Relaxed structures from a DFT study of the reaction AlCH3(g) + H* → AlH(CH3)* (insertion in a surface bond) at a surface In atom on H-covered InN(0001)

They can include metastable forms and reference structures, such as a clean host or a free molecule. Learned potentials proposed many of the starting structures, and made any amorphous part.

A slab (AlB3CF9H21In48N48), relaxed in r2SCAN+rVV10 with the first 45 atoms held:
131
Lattice="12.2549 0 0 -6.1275 10.6131 0 0 0 27.5" pbc="T T F"
F 3.507 1.156 6
F 9.5 2.459 6
F -0.753 3.46 6
F -2.62 4.693 6
F 3.373 5.997 6
F 5.375 6.998 6
F 3.507 8.231 6
F -2.754 9.535 6
F -0.753 10.536 6
B 4.085 0 6.457
B -2.042 3.538 6.457
B 4.085 7.075 6.457
H 10.213 0 6.987
H 1.021 1.769 6.987
H 7.149 1.769 6.987
H 4.085 3.538 6.987
H 1.021 5.307 6.987
H 7.149 5.307 6.987
H -2.043 7.075 6.987
H -5.106 8.844 6.987
H 1.021 8.844 6.987
N 4.085 0 7.997
N 10.213 0 7.997
N 1.021 1.769 7.997
N 7.149 1.769 7.997
N -2.042 3.538 7.997
N 4.085 3.538 7.997
N 1.021 5.307 7.997
N 7.149 5.307 7.997
N -2.043 7.075 7.997
N 4.085 7.075 7.997
N -5.106 8.844 7.997
N 1.021 8.844 7.997
In 2.042 0 8.685
In 8.17 0 8.685
In -1.021 1.769 8.685
In 5.106 1.769 8.685
In 2.042 3.538 8.685
In 8.17 3.538 8.685
In -1.021 5.307 8.685
In 5.106 5.307 8.685
In -4.085 7.075 8.685
In 2.042 7.075 8.685
In -1.021 8.844 8.685
In 5.106 8.844 8.685
N 8.167 0.007 10.838
N -1.019 1.766 10.844
N 2.05 3.539 10.838
N -1.021 5.311 10.846
N -4.084 7.076 10.823
N 2.039 7.076 10.844
N 5.109 8.847 10.846
N 5.108 1.773 10.872
N 8.165 3.529 10.862
N 5.102 5.298 10.862
N -1.024 8.843 10.855
N -4.085 10.609 10.855
In 10.215 0.001 11.532
In 1.02 1.769 11.529
In -2.036 3.537 11.543
In 1.02 5.309 11.532
In 7.153 5.314 11.528
In -2.05 7.072 11.539
In 4.081 7.081 11.543
In 1.022 8.844 11.529
In 7.149 8.836 11.539
In 7.149 1.765 11.571
In 4.082 3.536 11.571
In -2.044 10.61 11.562
N 10.217 0 13.689
N 1.011 1.776 13.686
N -2.026 3.54 13.743
N 1.019 5.311 13.689
N 7.167 5.339 13.687
N -2.062 7.071 13.694
N 4.079 7.091 13.743
N 1.033 8.839 13.686
N 7.154 8.825 13.694
N 7.155 1.76 13.781
N 4.074 3.538 13.781
N -2.047 10.606 13.796
In 8.166 3.581 14.35
In 5.145 5.325 14.349
In 1.979 0 14.371
In 11.242 1.74 14.394
In 5.108 1.772 14.387
In 1.989 3.541 14.398
In -1.007 5.342 14.389
In 2.014 7.069 14.394
In -0.989 8.789 14.371
In 5.13 8.875 14.389
In 2.072 10.568 14.399
In -4.078 7.088 14.459
N -0.981 8.76 16.547
N -4.178 10.607 16.546
N -0.998 1.73 16.584
N 1.963 3.546 16.563
N 8.177 3.604 16.564
N -0.996 5.35 16.574
N 5.16 5.345 16.563
N -4.082 7.081 16.601
N 1.997 7.077 16.584
N 5.131 8.888 16.575
N 2.089 10.55 16.564
N 5.087 1.736 16.83
In -1.989 3.546 16.949
In -2.134 10.455 16.882
In 7.313 1.755 17.047
In 3.99 3.673 17.047
In 4.065 7.126 16.95
In 1.022 1.765 17.415
In 1.003 5.322 17.429
In 7.176 5.356 17.435
In -2.063 7.057 17.419
In 1.017 8.843 17.415
In 7.143 8.817 17.418
In 4.107 10.605 17.429
Al 5.109 1.774 18.794
H 6.759 1.908 19.041
H 4.399 3.27 19.042
H 10.182 0.032 19.166
H 1.109 1.782 19.151
H 7.076 5.185 19.163
H 1.066 5.295 19.165
H -2.002 7.097 19.156
H -5.101 8.894 19.155
H 0.987 8.929 19.151
H 3.16 0.178 19.588
H -1.418 9.905 19.595
C 4.243 0.274 19.719
H 4.374 0.513 20.783
